First-principles data

BiGaO3 in C2/m by MACE-MPA-0 (machine-learned potential) → softest optical mode frequency at q = 0 (negative if unstable) 39.75 cm⁻¹